DFT results

Crystal  Space group  System  Method  Average DOS within approximately ±0.4 eV of the Fermi level [states/eV per atom]
AlNiPdHf  P-6m2  neutral nickel-on-palladium antisite defect (Ni_Pd), 32-atom cell  v2-sregTM  0.555
Ca3Mg2Ga  Cmmm  -  HSE06  0.539
Al3Cu4Ag  P3m1  gold dopant on a copper site (Au_Cu) (next to 6 Al and 6 Cu), 25% Au  PBEsol  0.293
Ga8Mg3Sr3  C2/m  neutral strontium vacancy (V_Sr) (site 1 of 2), 28-atom cell  r²SCAN  0.297
ordered Hf0.375Zr0.625N  P-1  neutral nitrogen vacancy (V_N) (site 2 of 4), 32-atom cell  r²SCAN+SOC  0.313
AlRh7  Fm-3m  neutral rhodium vacancy (V_Rh) (next to 2 Al and 10 Rh), 32-atom cell  HSE06  0.661
W4NbSi10  I4/mmm  -  PBEsol  0.186
Al3Pt2  P-3m1  scandium dopant on an aluminum site (Sc_Al) (6-fold site), 1 in 18  PBEsol  0.216